Computed values

According to r²SCAN, an In atom (bonded to 5 O at 2.06 to 2.33 Å) in amorphous oxide of In and Zn in the atomic ratio 1:2 (defect-free, quenched sample 5) (remark: such values missed their lab check, which had only other elements; a learned potential made the glass) has a nuclear quadrupole interaction constant C_Q(¹¹⁵In) of -276 MHz and a quadrupolar asymmetry parameter η_Q of 0.59.
At the r²SCAN level, an In atom (bonded to 6 O and 1 H; to 6 O without the defect; 2.43 Å from the defect) at an O vacancy holding two H (charge 0; as two H on metals; the missing O was bonded to 2 In and 1 Ga; nearest metals Ga at 2.0 Å, In at 2.0 Å, In at 2.2 Å, Ga at 3.2 Å and Ga at 3.4 Å) in amorphous In-Ga-Zn oxide (In:Ga:Zn = 3:2:1) (remark: such values missed their lab check, which had only other elements; a learned potential made the glass) shows a nuclear quadrupole interaction constant C_Q(¹¹⁵In) of -275 MHz and a quadrupolar asymmetry parameter η_Q of 0.85.
According to HSE06 on r2SCAN geometries, an In atom (bonded to 5 O; 2.91 Å from the defect) at interstitial H (charge -1; as H on metal; nearest metals In at 1.9 Å, In at 2.0 Å, In at 2.9 Å, In at 3.1 Å and In at 3.3 Å) in amorphous In-Zn oxide (In:Zn = 5:1) (remark: such values missed their lab check, which had only other elements; a learned potential made the glass; usually not the lowest form at this charge; includes a lasting rearrangement of the glass; the sign means little, as η is near 1) has a nuclear quadrupole interaction constant C_Q(¹¹⁵In) of -186 MHz.
According to LAK on r2SCAN geometries, an In atom (bonded to 6 O; 3.37 Å from the defect) at an O vacancy (charge +2; the missing O was bonded to 3 In and 1 Zn; nearest metals In at 2.0 Å, Zn at 2.4 Å, In at 2.5 Å, In at 2.6 Å and Zn at 3.2 Å) in amorphous In-Zn oxide (In:Zn = 2:1) (remark: such values missed their lab check, which had only other elements; a learned potential made the glass) has a nuclear quadrupole interaction constant C_Q(¹¹⁵In) of -133 MHz.